Computed values

SnGe3 (Cm) / r2SCAN (remark: doubtful: it includes the strain energy of another functional's geometry) / ΔH_f 0.1 eV/atom